PET-OMAD-S (machine-learned potential) run on Zn₂Hg₃CdTe₆ (space group Pm, #6), neutral vacant Hg site (VHg) (site 2 of 3), 24-atom cell, from the pure elements finished: formation enthalpy = 1.52 eV
SevenNet-0 (machine-learned potential) run on SnK₂TeO₆ (space group R3, #146), neutral Te self-interstitial (Teᵢ), 30-atom cell, from the pure elements finished: formation enthalpy = 2.94 eV
PBEsol run on FeNi₃ (space group Cm, #8), neutral interstitial O atom (Oᵢ), 32-atom cell, Ni-rich finished: formation enthalpy = 0.22 eV
HSE06 run on NbTi₂Ge₂ (space group P4/mbm, #127), neutral vacant Nb site (VNb), 40-atom cell, from the pure elements (remark: doubtful: it includes the strain energy of another functional's geometry) finished: formation enthalpy = 3.41 eV
HSE06 run on Mn₃Cr₂V (space group P4/mmm, #123), neutral vacant Mn site (Va(Mn)) (next to 4 Cr and 4 V), 24-atom cell, from the pure elements (remark: doubtful: it includes the strain energy of another functional's geometry) finished: formation enthalpy = 1.02 eV
PBEsol run on ZnPdLaGe₂ (space group I4̄m2, #119), neutral La antisite on the Pd site (LaPd), 25-atom cell, from the pure elements finished: formation enthalpy = 3.22 eV
PET-OMAD-S (machine-learned potential) run on NbTi₃Ge₈ (space group C222, #21), neutral vacant Ge site (VGe) (next to 5 Ge, 1 Nb and 4 Ti), 24-atom cell, from the pure elements finished: formation enthalpy = 1.65 eV
r2SCAN run on MnAg₂GeTe₄ (space group I4̄2m, #121), neutral Te antisite on the Mn site (TeMn), 32-atom cell, from the pure elements finished: formation enthalpy = 2.64 eV
PET-OMat-S (machine-learned potential) run on AlGaNiRu (space group Pmmm, #47), neutral vacant Ga site (VGa), 32-atom cell, from the pure elements finished: formation enthalpy = 2.01 eV
r2SCAN run on Ag4CuIn (space group Cm), neutral Cu-on-Ag antisite (next to 8 Ag and 4 In), 36-atom cell, from the pure elements finished: formation enthalpy = 0.32 eV
PBEsol run on Rh₅W (space group P6̄2m, #189), neutral vacant W site (VW), 36-atom cell, W-rich finished: formation enthalpy = 3.68 eV
PET-OMat-S (machine-learned potential) run on LaCoBC (space group P4/nmm), neutral C interstitial, 32-atom cell, from the pure elements finished: formation enthalpy = -0.11 eV